Computed values

PET-OMat-S (machine-learned potential) run on VCo2NiSi2 (P21/m), +0.5% uniaxial strain along [001] finished: E_strained − E_unstrained = 0.193 meV atom⁻¹, axial stress under uniaxial loading (tensile positive) = 1.097 GPa
GGA-PBE run on monoclinic ordered CoNiSi0.5Ge0.5 (Pm), +1.5% uniaxial deformation along [001], cell otherwise fixed finished: E_strained − E_unstrained = 2.394 meV atom⁻¹, axial stress under uniaxial loading (tensile positive) = 4.278 GPa
PET-MAD-S 1.6 (machine-learned potential) run on orthorhombic ordered In0.5Ga0.5As0.5Sb0.5 (Pmm2), -2.4% isotropic strain within the (100) plane finished: E_strained − E_unstrained = 11.43 meV atom⁻¹, mean in-plane stress (negative in compression) = -2.695 GPa
DFT-LDA run on 1T-HfS2 (P-3m1), strained +2.25% in shear between [1-100] and [11-20] finished: E_strained − E_unstrained = 2.049 meV atom⁻¹, σ_shear = 1.403 GPa
GGA-PBEsol run on ZnO, +0.75% strain applied along the [11-20] axis finished: E_strained − E_unstrained = 0.209 meV atom⁻¹, axial stress under uniaxial loading (tensile positive) = 0.861 GPa
MACE-MPA-0 (machine-learned potential) run on orthorhombic AuCuSn8 (C222), +2% uniaxial deformation along [100], cell otherwise fixed finished: E_strained − E_unstrained = 2.096 meV atom⁻¹, axial stress under uniaxial loading (tensile positive) = 1.287 GPa
PW91 run on CsRbCd2F6 (Fm-3m), -1% uniaxial strain along [111] finished: E_strained − E_unstrained = 0.339 meV atom⁻¹, axial stress under uniaxial loading (tensile positive) = -0.583 GPa
MACE-MPA-0 (machine-learned potential) run on tetragonal ordered Sn0.5Ge0.25Si0.25 (P-4m2), -1% isotropic strain within the (001) plane finished: E_strained − E_unstrained = 1.308 meV atom⁻¹, mean in-plane stress (negative in compression) = -0.751 GPa
GGA-PBE run on hexagonal RbC8 (P6/mmm), -3% isotropic strain within the (0001) plane finished: E_strained − E_unstrained = 51.03 meV atom⁻¹, mean in-plane stress (negative in compression) = -19.56 GPa
PET-OMat-S (machine-learned potential) run on orthorhombic HfTi2N3 (Immm), -2.4% strain applied along the [100] axis finished: E_strained − E_unstrained = 7.065 meV atom⁻¹, axial stress under uniaxial loading (tensile positive) = -9.203 GPa
GGA-PBE run on nitratine (NaNO3), (0001)-plane biaxial strain: +1.5%, cell clamped out of plane finished: E_strained − E_unstrained = 0.787 meV atom⁻¹, mean in-plane stress (negative in compression) = 1.033 GPa
Stillinger-Weber (force field) run on orthorhombic ordered Zn0.5Hg0.5S0.5Se0.5 (Pmm2), -3% isotropic strain within the (001) plane finished: E_strained − E_unstrained = 10.63 meV atom⁻¹, mean in-plane stress (negative in compression) = -2.319 GPa
SevenNet-l3i5 (machine-learned potential) run on tetrataenite (NiFe), (001)-plane biaxial strain: +2%, cell clamped out of plane finished: E_strained − E_unstrained = 12.75 meV atom⁻¹, mean in-plane stress (negative in compression) = 8.697 GPa
GGA-PBEsol run on monoclinic NbVO5 (Cm), +2.4% isotropic strain within the (010) plane finished: E_strained − E_unstrained = 8.146 meV atom⁻¹, mean in-plane stress (negative in compression) = 4.119 GPa
r²SCAN run on MoSe2, sheet, -1.5% biaxial strain in its plane finished: E_strained − E_unstrained = 7.106 meV atom⁻¹, avg. in-plane σ2D (tension > 0) = -2.326 N/m
rigid-ion Morse (force field) run on monoclinic ordered Zr0.25Ti0.75O2 (Cm), -3% isotropic strain within the (010) plane finished: E_strained − E_unstrained = 27.77 meV atom⁻¹, mean in-plane stress (negative in compression) = -13.01 GPa
Buckingham (force field) run on anatase TiO2 (I41/amd), -2% isotropic strain within the (001) plane finished: E_strained − E_unstrained = 12.59 meV atom⁻¹, mean in-plane stress (negative in compression) = -9.020 GPa
PBEsol+U run on trigonal ordered ZnSe0.5Te0.5 (P3m1), -1% isotropic strain within the (11-20) plane finished: E_strained − E_unstrained = 1.772 meV atom⁻¹, mean in-plane stress (negative in compression) = -1.041 GPa
GGA-PBEsol run on HfZrO4 (P-4m2), -1.2% biaxial strain in the (001) plane finished: E_strained − E_unstrained = 6.291 meV atom⁻¹, mean in-plane stress (negative in compression) = -7.396 GPa
MACE-MPA-0 (machine-learned potential) run on cubic Ba2AgSb (Fm-3m), (110)-plane biaxial strain: +1%, cell clamped out of plane finished: E_strained − E_unstrained = 1.456 meV atom⁻¹, mean in-plane stress (negative in compression) = 0.613 GPa
GGA-PBEsol run on rock-salt ScN (Fm-3m), -3% biaxial strain in the (001) plane finished: E_strained − E_unstrained = 34.42 meV atom⁻¹, mean in-plane stress (negative in compression) = -17.43 GPa
GGA-PBEsol run on tetragonal ordered SrHf0.5Ti0.5O3 (P4/mmm), -2% strain applied along the [100] axis finished: E_strained − E_unstrained = 4.432 meV atom⁻¹, axial stress under uniaxial loading (tensile positive) = -5.392 GPa
PET-MAD-S 1.6 (machine-learned potential) run on monoclinic ordered In0.25Al0.75N (Cm), -1.5% strain applied along the [010] axis finished: E_strained − E_unstrained = 2.280 meV atom⁻¹, axial stress under uniaxial loading (tensile positive) = -4.321 GPa
PET-MAD-S 1.6 (machine-learned potential) run on orthorhombic CoNiAl2 (Pmm2), +1% strain applied along the [001] axis finished: E_strained − E_unstrained = 0.590 meV atom⁻¹, axial stress under uniaxial loading (tensile positive) = 1.529 GPa